Calculated properties

Formula; System; Theory; Remark; Eth (thermochemical, 0 K) [eV]
the gas-phase dissociative ionization e⁻ + Ni(CO)2(PH3) → Ni(CO)(PH3)⁺ + CO + 2 e⁻; -; r2SCAN-D4//ωB97X-D3(BJ); "not checked against measurements; the double hybrid and the other functionals disagree"; 9.15
gas-phase DEA channel TeCl(NH2) + e⁻ → TeCl⁻ + NH2; -; PBE0-D3(BJ)//ωB97X-D3(BJ); not checked against measurements; 0.06
dissociative (e,2e) reaction of gas-phase AlCl yielding Al⁺ and atomic Cl; -; CCSD(T)//ωB97X-D3(BJ); not checked against measurements; 11.14
the gas-phase dissociative electron attachment e⁻ + ZnCl(acac) → ZnCl + acac⁻; acac: acetylacetonato; r2SCAN-D4//ωB97X-D3(BJ); not checked against measurements; 1.36
gas-phase dissociative ionization e⁻ + HfCpBr → HfBr + Cp⁺ + 2 e⁻; -; ωB97M-V//ωB97X-D3(BJ); "not checked against measurements; a ground state's spin is unsure; spin-contaminated"; 13.00
gas-phase reaction e + SiH2F → SiHF + H⁺ + 2e; -; B2GP-PLYP-D3(BJ)//ωB97X-D3(BJ); not checked against measurements; 16.06
gas-phase dissociative ionization e⁻ + ZnMe(NHtBu) → ZnMe⁺ + NHtBu + 2 e⁻; -; ωB97M-V//ωB97X-D3(BJ); not checked against measurements; 10.63
the gas-phase dissociative ionization e⁻ + CH2NH2 → CH2=NH⁺ + H + 2 e⁻; parent molecule: aminomethyl radical; PBE0-D3(BJ)//ωB97X-D3(BJ); not checked against measurements; 11.44